Computed values

With r²SCAN + Landauer transport, we obtain for phosphorus on the Al sublattice at the Σ3 (112)[1-10] symmetric tilt grain boundary in NiAl with the CsCl structure (2.49 at/nm² of solute) (remark: this method missed its lab check on pure metals' clean boundaries; may not be converged) a specific resistance added to the clean boundary's of 0.134 fΩ m², a specific resistance of 0.425 fΩ m², a mean electron reflection probability of 30.8 % and a Landauer conductance per area of 0.7245 ×10¹⁵ S/m². Calculations on three-step thermal ALD of Al₃Ti with TiBr₄, Al(CH₃)₃ and H₂ pulses, in that order, on Al-terminated Al₃Ti(110) (doses: 10 Pa for 2 s then 100 Pa for 10 s then 100 Pa for 10 s, with 5 s purges) with a mean-field microkinetic model on optB88-vdW//rev-vdW-DF2 (worse than guessing on published processes) (remark: this model missed its lab check; saturation is unsure, as dense layers rebuild the surface; etching, with solid TiC favoured; that may be false, as this functional puts deposition too far uphill) yield a net Al growth per cycle (300 °C) of -0.59 atoms/nm² and a net Ti growth per cycle (300 °C) of -0.19 atoms/nm². Calculations on a Ga atom (bonded to 4 O; to 5 O without the defect; 2.16 Å from the defect) at an O vacancy holding one H (charge +1; as H on metal; the missing O was bonded to 4 Ga; nearest metals Ga at 1.8 Å, Ga at 2.0 Å, Ga at 2.2 Å, Ga at 2.2 Å and Ga at 3.3 Å) in a-In-Ga-O (cation ratio In:Ga = 1:2) with r2SCAN (remark: not checked against measurements; a learned potential made the glass; without the cell's charged background, about 0.2 eV higher per unit of positive charge; with the core hole its sign may differ) yield an initial-state Ga 1s binding-energy shift (relative to its element's mean in the defect-free film) of 0.05 eV and an initial-state Ga 1s binding-energy shift (relative to the same atom without the defect) of 0.34 eV. Calculations on an O atom (bonded to 3 In at 2.09 to 2.18 Å) in non-crystalline In–Ga–Zn oxide with [In]:[Ga]:[Zn] = 3:1:2 (pristine structure from quench run 5) with LAK on r²SCAN geometries (remark: such values missed their lab check; a learned potential made the glass) yield a quadrupole coupling C_Q of ¹⁷O of 3.15 MHz. With r²SCAN-D4//ωB97X-D3(BJ), we obtain for the electron-impact fragmentation of Al(O₂CH)₂ gas into the positive ion Al(O₂CH)⁺ and the negative ion O₂CH⁻ (remark: not checked against measurements) a thermochemical threshold energy at 0 K of 8.76 eV. Calculations on a vacancy of Si next to interstitial H in zinc-blende SiGe (space group F-43m) (an ordered alloy, charge -1, spin 1, about C3v symmetry, nucleus: Si with 4 Ge at 2.40 Å, 2.4 Å from the atom with the most spin, mean of 3 alike) with HSE06 (remark: the isotropic part lacks core polarization) yield a principal ²⁹Si hyperfine value (smallest in size) of -0.37 MHz, a principal ²⁹Si hyperfine value (middle in size) of 0.52 MHz and a principal ²⁹Si hyperfine value (largest in size) of -3.04 MHz. With DD-PBE0, we obtain for F on O's site in amorphous In-Ga-Zn oxide (In:Ga:Zn = 1:2:1) (at an O site originally bonded to Ga at 1.82 Å, Ga at 1.85 Å, Ga at 2.09 Å) (remark: a learned potential made the glass; not checked against measurements; one site in one model; the ion has left its site, so it's more like an interstitial near a neutral vacancy) a transition level below conduction band (+1/-1) of 0.20 eV. Calculations on gaseous TiCp2Cl (name: chlorobis(cyclopentadienyl)titanium) with binary-encounter-Bethe (BEB) theory on Hartree-Fock orbitals with an ωB97M-V threshold (remark: not checked against measurements; Hartree-Fock's electronic state may differ from DFT's) yield a peak total electron-impact ionization cross section of 28.0 Å² and an electron energy at the peak of the ionization cross section of 73 eV. With ωB97X-D3(BJ), we obtain for gaseous TiCl3(NHMe) (name: trichloro(methylamido)titanium) a zero-point energy of 1.590 eV. With scalar-relativistic CCSD(T), we obtain for a neutral Sr atom interacting with a neutral Cd atom in vacuum (b = 0 trajectory on the lowest electronic state found, as a function of relative translational energy) (remark: not checked against measurements) a distance of closest approach (at 3000 eV) of 0.4808 Å. With HSE06 on r²SCAN geometries, we obtain for an O atom (bonded to 4 In at 2.10 to 2.48 Å) in amorphous InGaZnO4 (cooled at 270 K/ps) (defect-free, quenched sample 8) (remark: such values missed their lab check; a learned potential made the glass) a quadrupole coupling C_Q of ¹⁷O of -1.65 MHz. Calculations on trimethoxy(phenyl)silane adsorbed on Cu(111) (clean surface) (lateral cell area 1.48 nm², under 10 Pa of gas) with transition-state theory on r²SCAN+rVV10 yield a log10 of the equilibrium fractional coverage by the intact molecule, ignoring reactions (250 °C) of -0.8. With optB88-vdW//r²SCAN+rVV10, we obtain for the reaction O-H* + RuCpEt(CO)2 → O-Ru(C5H5)(CO)2* + C2H6 (RuCpEt(CO)2 = dicarbonyl(cyclopentadienyl)(ethyl)ruthenium) at a full inhibitor layer of bis(dimethylamino)dimethylsilane (bound by SiMe2(NMe2)2 + H* → SiC4H12N* + C2H7N; 0.7 per nm²) on methylated amorphous SiO2 (a model of SiOCH), with 2.8 Si-CH3 and 1.4 OH per nm² (1.45 nm² cell) (remark: not checked against measurements; one patch of a glass that a learned potential made; the separated products may be too high; the slab may have a lower form) a reaction energy (from the separated reactants to the separated products) of -0.13 eV. With HSE06, we obtain for As_O in zinc oxide ZnO (charge +1, spin 1, about C1 symmetry, nucleus: O with 4 Zn at 1.92 to 1.99 Å, 3.34 Å from the atom with the most spin) a principal ¹⁷O hyperfine value (smallest in size) of -4.87 MHz, a principal ¹⁷O hyperfine value (middle in size) of -4.96 MHz, a principal ¹⁷O hyperfine value (largest in size) of -19.9 MHz and a core-polarization part of the isotropic ¹⁷O hyperfine coupling of 4.09 MHz. Calculations on the reaction CH3CHCH2N(CH3)CH3* → CH3CHCHN(CH3)CH3* + H* on Ni/Si-terminated NiSi(111) with rev-vdW-DF2 (remark: the barrier may be too low, as DFT didn't follow the whole path) yield a C-H distance in the transition state (breaking bond) of 1.83 Å, a magnitude of the transition state's imaginary frequency (rigid slab) of 85 cm-1, a net Bader charge on the adsorbate in the transition state of -0.60 e and a zero-point correction to the forward barrier of -0.17 eV. Calculations on the reaction Al(hfac)3* → Al vacancy + Al(hfac)3(g) at a top Al atom (originally bonded to 5 F) on α-AlF₃, (11-20) surface (surface unit cell of 1.39 nm²) with HSE06-D3(BJ)//r²SCAN+rVV10 (remark: not checked against measurements; a state may be metastable) yield a desorption energy of the etch product of 2.36 eV.